When a surface O atom (bonded to 2 Hf, and to Ti of the adsorbate; 0.1 Å above the adsorbate-free surface's top heavy atom) beside the adsorbed product of the step Ti(OiPr)4 → Ti(OiPr)3* + OiPr* on bare monoclinic-phase HfO2 (-111) substrate (adsorbed at an areal density of 0.76/nm²) is calculated with r2SCAN ΔSCF on r2SCAN+rVV10 geometries (remark: its lab check passed, but had no case like this; the product may have lower forms), the core-level O 1s binding energy (from the vacuum level of the adsorbate-free surface, calibrated to one measured line) is 535.24 eV, the core-level O 1s binding-energy shift (relative to the substrate's own line) is -0.24 eV, the initial-state part of the O 1s shift (relative to the substrate's own line) is -0.12 eV and the final-state (screening) part of the O 1s shift (relative to the substrate's own line) is -0.12 eV. When a surface O atom (bonded to H and Si, and to Fe of the adsorbate; level with the adsorbate-free surface's top heavy atom) beside the adsorbed product of the step O-Fe(C5H5)* + H2O → O-Fe(OH)* + CpH (earlier: FeCp2 binds at O-H and loses Cp as CpH) on OH-terminated α-cristobalite SiO2(101) bearing 4.9 single Si–OH groups per square nanometer (adsorbed at an areal density of 0.61/nm²) is calculated with r2SCAN ΔSCF on r2SCAN+rVV10 geometries (remark: its lab check passed, but had no case like this; the product may have lower forms; less sure, as electrons probably drifted into a level that the hole pulls down), the core-level O 1s binding energy (from the vacuum level of the adsorbate-free surface, calibrated to one measured line) is 539.40 eV, the core-level O 1s binding-energy shift (relative to the substrate's own line) is 1.43 eV and the final-state (screening) part of the O 1s shift (relative to the substrate's own line) is 0.32 eV.